compound  symmetry  theory  heat of formation [eV per atom]
Pd2In2O7  Fd-3m  r²SCAN+rVV10  -1.25
PtO2N2Cl6  P21/c  r²SCAN+rVV10  -0.41
InNaGe2O6  C2/c  r2SCAN meta-GGA  -1.91
Zr4Hg2PbN3  P-3m1  r2SCAN meta-GGA  -1.21
Zr2Sr3O7  I4/mmm  r2SCAN meta-GGA  -3.45
SrMo2N3  C2/m  r²SCAN+rVV10  -0.78
GaGe14VO32  Cm  r²SCAN+rVV10  -1.94
EuCd2As2  P-3m1  r²SCAN+rVV10  -0.78
NiTaAs  Pnma  r2SCAN meta-GGA  -0.45
SnIF  Pnma  r2SCAN meta-GGA  -1.45
Ba3P4  Fdd2  r²SCAN+rVV10  -1.19
Co4FeMnGe2  Amm2  r2SCAN meta-GGA  -0.21
Ca4P6N12S  I-43m  r2SCAN meta-GGA  -1.17
Bi2Pt2Ti3  I4/mmm  r²SCAN+rVV10  -0.51
CuGaCl4  P-42c  r2SCAN meta-GGA  -1.07
BiAg2SbO6  R3  r2SCAN meta-GGA  -0.89